DFT results

solid Mo(C5H4tBu)2(S2), 4 formula units per primitive cell of the P21/c molecular crystal | PBE0-D4//rev-vdW-DF2 (remark: the same calculation in rev-vdW-DF2 missed its lab check on differences between like compounds) | sublimation energy at 0 K without ZPE 129.8 kJ/mol | approximate solid-to-gas enthalpy change at 298 K (static energy change − 2RT) 124.9 kJ/mol | DFT-D4 dispersion term in the electronic sublimation energy 124.7 kJ/mol
sublimation 1/2 La2(C4H14NSi2)6(s) → LaC12H42N3Si6(g) (C4H14NSi2 has SMILES C[SiH](C)[N-][SiH](C)C), 2 formula units per primitive cell of the P-1 molecular crystal | r2SCAN+rVV10//rev-vdW-DF2 (remark: the same calculation in rev-vdW-DF2 missed its lab check on differences between like compounds) | sublimation energy at 0 K without ZPE 176.6 kJ/mol | enthalpy change on sublimation at 298 K 169.8 kJ/mol
sublimation 1/2 Ga2(C8H18As)2(Et)4(s) → GaAsC12H28(g) (C8H18As has SMILES CC(C)(C)[As-]C(C)(C)C), hypothetical P2/c molecular crystal with 2 formula units in the primitive cell, packing taken from the In analog | PBE0-D4//rev-vdW-DF2 (remark: the same calculation in rev-vdW-DF2 missed its lab check on differences between like compounds) | sublimation energy at 0 K without ZPE 158.9 kJ/mol | enthalpy change on sublimation at 298 K 152.0 kJ/mol
sublimation of solid CdCl2 to gaseous CdCl2, layered structure, space group R-3m, 1 formula unit per primitive cell | rev-vdW-DF2 (remark: this method missed its lab check on differences between like compounds; this functional's sublimation energies depend on the pseudopotentials) | sublimation energy at 0 K without ZPE 161.9 kJ/mol | enthalpy change on sublimation at 298 K 158.5 kJ/mol
solid As4O6 (SMILES O1[As]2O[As]3O[As]1O[As](O2)O3), molecular crystal, space group Fd-3m, 2 formula units per primitive cell | r2SCAN-D4//rev-vdW-DF2 (remark: the same calculation in rev-vdW-DF2 missed its lab check on differences between like compounds) | sublimation energy at 0 K without ZPE 128.0 kJ/mol | enthalpy change on sublimation at 298 K 123.5 kJ/mol | DFT-D4 dispersion term in the electronic sublimation energy 60.8 kJ/mol
solid Gd(C12H22NO2)3 (C12H22NO2 has SMILES CCC(C=C([O-])C(C)(C)C)=NCCOC), molecular crystal, space group P-1, 2 formula units per primitive cell, hypothetical packing copied from the Nd analogue | rev-vdW-DF2 (remark: this method missed its lab check on differences between like compounds; this functional's sublimation energies depend on the pseudopotentials) | sublimation energy at 0 K without ZPE 184.8 kJ/mol | approximate solid-to-gas enthalpy change at 298 K (static energy change − 2RT) 179.8 kJ/mol | cohesive energy of the crystal relative to unrelaxed molecules 200.2 kJ/mol | monomer relaxation energy E(optimized) − E(crystal geometry) -15.4 kJ/mol
solid Hf(C9H18NO)3(NMe2) (C9H18NO has SMILES CC(C)(C)N=C([O-])C(C)(C)C), P21/c molecular crystal, 4 f.u. per primitive unit cell, hypothetical packing using the Zr analogue as template, disorder reduced to one ordered configuration | PBE0-D4//rev-vdW-DF2 (remark: the same calculation in rev-vdW-DF2 missed its lab check on differences between like compounds) | sublimation energy at 0 K without ZPE 123.2 kJ/mol | approximate solid-to-gas enthalpy change at 298 K (static energy change − 2RT) 118.2 kJ/mol | DFT-D4 dispersion term in the electronic sublimation energy 151.5 kJ/mol
the sublimation 1/3 Cu3(C5H4F3N2)3(s) → CuC5F3H4N2(g) (C5H4F3N2 has SMILES Cc1cc(C(F)(F)F)n[n-]1), molecular crystal, space group Cc, 2 formula units per primitive cell | r2SCAN-D4//rev-vdW-DF2 (remark: the same calculation in rev-vdW-DF2 missed its lab check on differences between like compounds) | sublimation energy at 0 K without ZPE 346.9 kJ/mol | approximate solid-to-gas enthalpy change at 298 K (static energy change − 2RT) 342.0 kJ/mol
solid Cu(S2CNMe2)2, 4 formula units per primitive cell of the C2/c molecular crystal | PBE0-D4//rev-vdW-DF2 (remark: the same calculation in rev-vdW-DF2 missed its lab check on differences between like compounds) | sublimation energy at 0 K without ZPE 151.6 kJ/mol | enthalpy change on sublimation at 298 K 146.7 kJ/mol | DFT-D4 dispersion term in the electronic sublimation energy 141.8 kJ/mol
sublimation 1/2 Ga2(C7H17N2)2H4(s) → GaC7H19N2(g) (C7H17N2 has SMILES CN(C)CC(C)(C)C[NH-]), 2 formula units per primitive cell of the P21/c molecular crystal | r2SCAN-D4//rev-vdW-DF2 (remark: the same calculation in rev-vdW-DF2 missed its lab check on differences between like compounds) | sublimation energy at 0 K without ZPE 115.5 kJ/mol | approximate solid-to-gas enthalpy change at 298 K (static energy change − 2RT) 110.6 kJ/mol
solid Al(CH2tBu)2(acac) (CH2tBu has SMILES CC(C)(C)[CH2-]), molecular crystal, space group P-1, 2 formula units per primitive cell, hypothetical packing copied from the In analogue | PBE0-D4//rev-vdW-DF2 (remark: the same calculation in rev-vdW-DF2 missed its lab check on differences between like compounds) | sublimation energy at 0 K without ZPE 95.1 kJ/mol | approximate solid-to-gas enthalpy change at 298 K (static energy change − 2RT) 90.1 kJ/mol | DFT-D4 dispersion term in the electronic sublimation energy 106.3 kJ/mol
sublimation In2(CH2SiMe3)4(OiPr)2(s) → In2(CH2SiMe3)4(OiPr)2(g) (CH2SiMe3 has SMILES C[Si](C)(C)[CH2-]), 2 formula units per primitive cell of the P-1 molecular crystal | rev-vdW-DF2 (remark: this method missed its lab check on differences between like compounds; this functional's sublimation energies depend on the pseudopotentials) | sublimation energy at 0 K without ZPE 163.6 kJ/mol | approximate solid-to-gas enthalpy change at 298 K (static energy change − 2RT) 158.6 kJ/mol | cohesive energy of the crystal relative to unrelaxed molecules 168.3 kJ/mol | monomer relaxation energy E(optimized) − E(crystal geometry) -4.7 kJ/mol
solid Ta(tBu-amd)2(NtBu)Br, molecular crystal, space group P21/c, 4 formula units per primitive cell, an ordered model of a disordered crystal | r2SCAN+rVV10//rev-vdW-DF2 (remark: the same calculation in rev-vdW-DF2 missed its lab check on differences between like compounds) | sublimation energy at 0 K without ZPE 153.3 kJ/mol | approximate solid-to-gas enthalpy change at 298 K (static energy change − 2RT) 148.3 kJ/mol
sublimation Ti2(C6H15NSi)2(NMe2)4(s) → Ti2(C6H15NSi)2(NMe2)4(g) (C6H15NSi has SMILES CC[Si]([N-2])(CC)CC), 2 formula units per primitive cell of the P21/c molecular crystal | r2SCAN-D4//rev-vdW-DF2 (remark: the same calculation in rev-vdW-DF2 missed its lab check on differences between like compounds) | sublimation energy at 0 K without ZPE 130.9 kJ/mol | enthalpy change on sublimation at 298 K 129.2 kJ/mol | DFT-D4 dispersion term in the electronic sublimation energy 92.7 kJ/mol
sublimation 1/2 Ga2(C8H14BO)2(Me)4(s) → GaBC10H20O(g) (C8H14BO has SMILES [O-]B1C2CCCC1CCC2), molecular crystal, space group Ibam, 2 formula units per primitive cell | PBE0-D4//rev-vdW-DF2 (remark: the same calculation in rev-vdW-DF2 missed its lab check on differences between like compounds) | sublimation energy at 0 K without ZPE 173.8 kJ/mol | approximate solid-to-gas enthalpy change at 298 K (static energy change − 2RT) 168.9 kJ/mol
solid Zr(C17H16)(Me)2 (C17H16 has SMILES CC(C)(c1ccc[cH-]1)c1cc[c-]2ccccc12), molecular crystal, space group P-1, 2 formula units per primitive cell | PBE0-D4//rev-vdW-DF2 (remark: the same calculation in rev-vdW-DF2 missed its lab check on differences between like compounds) | sublimation energy at 0 K without ZPE 108.5 kJ/mol | approximate solid-to-gas enthalpy change at 298 K (static energy change − 2RT) 103.5 kJ/mol | DFT-D4 dispersion term in the electronic sublimation energy 114.4 kJ/mol
solid Pb(acac)2, molecular crystal, space group P21/c, 4 formula units per primitive cell | r2SCAN+rVV10//rev-vdW-DF2 (remark: the same calculation in rev-vdW-DF2 missed its lab check on differences between like compounds) | sublimation energy at 0 K without ZPE 135.8 kJ/mol | enthalpy change on sublimation at 298 K 131.4 kJ/mol
solid Ti(C6H6NO)2(OiPr)2 (C6H6NO has SMILES [O-]Cc1ccccn1), 4 formula units per primitive cell of the P21/c molecular crystal | PBE0-D4//rev-vdW-DF2 (remark: the same calculation in rev-vdW-DF2 missed its lab check on differences between like compounds) | sublimation energy at 0 K without ZPE 145.1 kJ/mol | approximate solid-to-gas enthalpy change at 298 K (static energy change − 2RT) 140.1 kJ/mol | DFT-D4 dispersion term in the electronic sublimation energy 129.7 kJ/mol
solid C8H22Cl2N2Si3 (SMILES C[Si](C)(C)N1CCN([Si](C)(C)C)[Si]1(Cl)Cl), molecular crystal, space group Pbcn, 4 formula units per primitive cell | rev-vdW-DF2 (remark: this method missed its lab check on differences between like compounds; this functional's sublimation energies depend on the pseudopotentials) | sublimation energy at 0 K without ZPE 109.6 kJ/mol | approximate solid-to-gas enthalpy change at 298 K (static energy change − 2RT) 104.7 kJ/mol | cohesive energy of the crystal relative to unrelaxed molecules 112.3 kJ/mol | monomer relaxation energy E(optimized) − E(crystal geometry) -2.6 kJ/mol
solid Ir(C16H27)(C2H4)2 (C16H27 has SMILES Cc1c(C(C)C)c(C(C)C)[c-](C)c1C(C)C), molecular crystal, space group P21/c, 4 formula units per primitive cell, hypothetical packing copied from the Rh analogue | r2SCAN-D4//rev-vdW-DF2 (remark: the same calculation in rev-vdW-DF2 missed its lab check on differences between like compounds) | sublimation energy at 0 K without ZPE 102.5 kJ/mol | approximate solid-to-gas enthalpy change at 298 K (static energy change − 2RT) 97.5 kJ/mol | DFT-D4 dispersion term in the electronic sublimation energy 75.2 kJ/mol
sublimation Al2(C6H11O)2Cl4(s) → Al2(C6H11O)2Cl4(g) (C6H11O has SMILES [O-]C1CCCCC1), molecular solid, P-1, 1 f.u. per primitive cell | r2SCAN-D4//rev-vdW-DF2 (remark: the same calculation in rev-vdW-DF2 missed its lab check on differences between like compounds) | sublimation energy at 0 K without ZPE 125.3 kJ/mol | enthalpy change on sublimation at 298 K 121.7 kJ/mol | DFT-D4 dispersion term in the electronic sublimation energy 81.3 kJ/mol
crystalline Mn(CO)5H, 4 formula units per primitive cell of the C2/c molecular crystal | rev-vdW-DF2 (remark: this method missed its lab check on differences between like compounds; this functional's sublimation energies depend on the pseudopotentials) | sublimation energy at 0 K without ZPE 58.5 kJ/mol | enthalpy change on sublimation at 298 K 53.8 kJ/mol | cohesive energy of the crystal relative to unrelaxed molecules 59.1 kJ/mol | monomer relaxation energy E(optimized) − E(crystal geometry) -0.6 kJ/mol
solid Cu(C7H11N2)(C5H12Si) (C7H11N2 has SMILES CC([NH-])=CC1=NCCC1, C5H12Si has SMILES C=C[Si](C)(C)C), 4 formula units per primitive cell of the P21/c molecular crystal | r2SCAN+rVV10//rev-vdW-DF2 (remark: the same calculation in rev-vdW-DF2 missed its lab check on differences between like compounds) | sublimation energy at 0 K without ZPE 116.0 kJ/mol | enthalpy change on sublimation at 298 K 111.2 kJ/mol
solid Re(C5H5)(CO)3, molecular crystal, space group P21/c, 4 formula units per primitive cell, hypothetical packing copied from the Mn analogue | r2SCAN+rVV10//rev-vdW-DF2 (remark: the same calculation in rev-vdW-DF2 missed its lab check on differences between like compounds) | sublimation energy at 0 K without ZPE 99.4 kJ/mol | enthalpy change on sublimation at 298 K 93.0 kJ/mol